Simulation summary

[r²SCAN+rVV10] MgGa2Te4 (I-4): shear modulus = 17 GPa, Young's modulus = 44 GPa
[DFT-r2SCAN] Mn2O3 (Pbcn): shear modulus = 77 GPa, Young's modulus = 203 GPa